Simulation summary

Q: What does vdW-DF-cx give for A15 trimolybdenum silicide (space group Pm-3n)?
A: The density of electronic states g(E) within roughly 0.4 eV on either side of the Fermi level is 0.490 states/eV per atom.

Q: What does DFT (PBEsol) give for W substituting for V in HfVGa (space group Imma) (1 in 12) (remark: doubtful: it relaxed to a cell whose proportions differ from the given one's by over 8%)?
A: The density of electronic states g(E) within roughly 0.4 eV on either side of the Fermi level is 0.883 states/eV per atom.

Q: What does optB86b-vdW give for Fe-site Ru (Ru<sub>Fe</sub>) in FeCo<sub>2</sub>NiB<sub>4</sub> (space group Pm) (1 out of 4)?
A: The density of electronic states g(E) within roughly 0.4 eV on either side of the Fermi level is 0.400 states/eV per atom.

Task: estimate the AM05 result for Ti<sub>3</sub>ZnO (space group Cmcm).
Answer: density of electronic states g(E) within roughly 0.4 eV on either side of the Fermi level 0.745 states/eV per atom